DFT results

Q: What does rVV10 give for the (11-20) surface of MgSn2As2 in R-3m (8.1 Å thick film)?
A: The electronic DOS in a window of about ±0.2 eV centered on the Fermi energy is 0.195 states/eV per atom.

Q: What does vdW-DF2 give for the (100) surface of LuPb2 in I4/mmm (11.5 Å thick film)?
A: The electronic DOS in a window of about ±0.2 eV centered on the Fermi energy is 0.919 states/eV per atom.